Simulation summary

Within r2SCAN+U, tricobalt tellurate (#146) is found to have an elastic stiffness C15 of 0.2 GPa. Within r2SCAN, Li4Ba3As4 (Immm) is found to have a VB1–VB2 splitting of 0.10 eV. Within r2SCAN, Hf6IrTe2 (P-62m) is found to have a plasma frequency of 3.50 eV, a √⟨v_F²⟩ of 4.43 ×10⁵ m/s, an electrical resistivity times electron MFP of 18.0 ×10⁻¹⁶ Ω m², a minimum plasma frequency of 1.75 eV, a highest plasma frequency ωp in any direction of 5.55 eV and a resistivity × MFP along the best axis of 7.26 ×10⁻¹⁶ Ω m². K3(SeO4)F (#140) was studied in r2SCAN, where its E_hull equals 0.0 meV/atom, its atomization energy per atom equals 3.78 eV per atom and its calculated density equals 3.06 g/cc. Na4Pd(PO4)2 (#12) was studied in r2SCAN, where its electron effective mass for density of states calculations equals 15 m0, its conduction band effective density of states Nc at room temperature equals 1.4e+21 cm^-3, its energy difference between the first and second conduction bands equals 2.10 eV, its effective hole mass for density of states calculations equals 31 m0, its effective density of states in the valence band at room temperature equals 4.3e+21 cm^-3 and its VB1–VB2 splitting equals 0.07 eV. Sc3NiAu2 (#123) was studied in r2SCAN, where its shear modulus equals 41.2 GPa, its E equals 111 GPa, its Poisson's coefficient ν equals 0.34, its calculated density equals 8.97 g/cc, its incompressibility K equals 116 GPa and its elastic anisotropy (universal index) equals 0.12. Within r2SCAN, Ba2BiGa11O20 (#8) is found to have a VB1–VB2 splitting of 0.00 eV. Within r2SCAN, TaNiGa (#216) is found to have a shear modulus of 102 GPa, an E of 257 GPa, a Poisson's coefficient ν of 0.27, a calculated density of 11.1 g/cc, an incompressibility K of 183 GPa and an elastic anisotropy (universal index) of 0.03. ScPtSn (#189) was studied in r2SCAN, where its shear modulus equals 51.6 GPa, its E equals 137 GPa, its Poisson's coefficient ν equals 0.32, its calculated density equals 10.2 g/cc, its incompressibility K equals 126 GPa and its elastic anisotropy (universal index) equals 1.3. La5Pd2O12 (#12) was studied in r2SCAN, where its plasma frequency equals 0.73 eV, its √⟨v_F²⟩ equals 0.91 ×10⁵ m/s, its electrical resistivity times electron MFP equals 90.9 ×10⁻¹⁶ Ω m², its minimum plasma frequency equals 0.48 eV, its highest plasma frequency ωp in any direction equals 0.91 eV and its resistivity × MFP along the best axis equals 62.1 ×10⁻¹⁶ Ω m². Within r2SCAN, La2Rh3In5 (#36) is found to have a ρλ along the worst axis of 62.7 ×10⁻¹⁶ Ω m². Within r2SCAN+U, NaCeSn2Cl8 (#2) is found to have a 5d orbital population per Ce atom (occupied states) of 1.5, a 4f orbital population per Ce atom (occupied states) of 1.2, an occupied Ce 4f band center relative to the valence band maximum of -0.14 eV, a 5s orbital population per Sn atom (occupied states) of 1.9, an occupied Sn 5s band center relative to the valence band maximum of -4.83 eV and a 5p orbital population per Sn atom (occupied states) of 1.3. Within r2SCAN, Mg2PdAl3 (R-3m) is found to have a bulk elastic modulus of 90 GPa. Within r2SCAN+U, Rb2NpBr4F2 (C2/m) is found to have an E_hull of 33 meV/atom and a calculated density of 4.55 g/cc. Within r2SCAN+rVV10, Rb3Ag2CdCl9 (#164) is found to have a density of states at the Fermi level of 0.22 per eV per atom. AgHIBr (R3m) was studied in r2SCAN+rVV10 shifted to the HSE06 gap, where its n(0) equals 1.96, its electronic part of the relative permittivity (εel) equals 3.82, its real refractive index (589 nm) equals 2.02, its Δn(λ → ∞) equals 0.162, its birefringence at 589 nm equals 0.175 and its Abbe number Vd equals 18.